Task: estimate the r2SCAN meta-GGA result for an Si atom occupying an Ta site in amorphous Ni50Ta50 (sample mean, one value per site) (remark: not checked against measurements; a learned potential made the glass; only 2 sites gave a value).
Answer: substitution energy (against bulk Si and bulk Ta) -1.04 eV

Task: estimate the r²SCAN+rVV10 on rescaled rev-vdW-DF2 geometries result for substitutional I at a top-layer Si site of the Si/Ti-terminated TiSi(210) surface (lattice constants b < c < a, I shifts off the site in the relaxed structure) (remark: the same calculation in rev-vdW-DF2 missed its lab check on pure metals).
Answer: substitution energy (I taken from gaseous HI minus ½ H2, Si returned to solid Si) -0.69 eV and segregation energy (from the like site 5.0 Å deep, negative if this site is favored) -4.77 eV

Q: What does RPBE on rescaled rev-vdW-DF2 geometries give for one ruthenium atom incorporated on the silicon sublattice of Ti5Si3 at 5.1 Å below the Si/Ti-terminated (0001) face (remark: the same calculation in rev-vdW-DF2 missed its lab check on pure metals; run without spin, though it may be magnetic)?
A: The substitution energy (Ru taken from solid Ru, Si returned to solid Si) is 1.61 eV.

Q: What does BEEF-vdW on rescaled rev-vdW-DF2 geometries give for Ir in place of one Si atom 2.3 Å below the Mo/Si-terminated tetragonal MoSi2(110) surface (remark: the same calculation in rev-vdW-DF2 missed its lab check on pure metals)?
A: The substitution energy (Ir taken from solid Ir, Si returned to solid Si) is 2.26 eV and the segregation energy (from the like site 4.5 Å deep, negative if this site is favored) is -0.58 eV.

Q: What does BEEF-vdW on rescaled rev-vdW-DF2 geometries give for one Mg dopant at a first-layer Mo lattice site of the Mo(111) slab (remark: the same calculation in rev-vdW-DF2 missed its lab check on pure metals)?
A: The substitution energy (Mg taken from solid Mg, Mo returned to solid Mo) is -0.87 eV and the segregation energy (from the like site 5.2 Å deep, negative if this site is favored) is -2.14 eV.

Task: estimate the rev-vdW-DF2 result for Sc substituting for one Si atom at a depth of 4.6 Å in Si/Ti-terminated C54-TiSi2(131) (lattice parameters a < b < c) (remark: this method missed its lab check on pure metals).
Answer: substitution energy (Sc taken from solid Sc, Si returned to solid Si) 0.97 eV

Q: What does RPBE on rescaled rev-vdW-DF2 geometries give for Ir in place of one Co atom 0.9 Å below the Co/Si-terminated CoSi(100) surface (remark: the same calculation in rev-vdW-DF2 missed its lab check on pure metals; the clean slab may be magnetic)?
A: The substitution energy (Ir taken from solid Ir, Co returned to ferromagnetic solid Co) is -0.32 eV.

Task: estimate the RPBE on rescaled rev-vdW-DF2 geometries result for Ga on one Ti site 2.2 Å below the TiN(100) surface (remark: the same calculation in rev-vdW-DF2 missed its lab check on pure metals).
Answer: substitution energy (Ga taken from gaseous GaH3 minus 3/2 H2, Ti returned to solid Ti) 3.22 eV and segregation energy (from the like site 4.2 Å deep, negative if this site is favored) 0.12 eV

Q: What does r2SCAN meta-GGA give for an Re atom occupying an Ta site in amorphous Ta4N (sample mean, one value per site) (remark: not checked against measurements; a learned potential made the glass)?
A: The substitution energy (against bulk Re and bulk Ta) is 0.30 eV.

Task: estimate the rev-vdW-DF2 result for one Sc dopant at a first-layer Ir lattice site of the Ir(100) slab (remark: this method missed its lab check on pure metals; the real surface reconstructs, unlike this one).
Answer: substitution energy (Sc taken from solid Sc, Ir returned to solid Ir) -3.02 eV and segregation energy (from the like site 3.8 Å deep, negative if this site is favored) -1.06 eV

Q: What does rev-vdW-DF2 give for Zn in place of one Ni atom in the top plane of the ferromagnetic Ni(100) surface (remark: this method missed its lab check on pure metals)?
A: The substitution energy (Zn taken from solid Zn, Ni returned to ferromagnetic solid Ni) is -1.01 eV and the segregation energy (from the like site 5.2 Å deep, negative if this site is favored) is -0.56 eV.

Task: estimate the BEEF-vdW on rescaled rev-vdW-DF2 geometries result for In substituted for one N atom 2.4 Å below the N-terminated ε-TaN(10-11) surface (remark: the same calculation in rev-vdW-DF2 missed its lab check on pure metals; metastable, as a structure with a displaced host atom lies over 1 eV lower).
Answer: substitution energy (In taken from gaseous InH3 minus 3/2 H2, N returned to gaseous NH3 minus 3/2 H2) 7.67 eV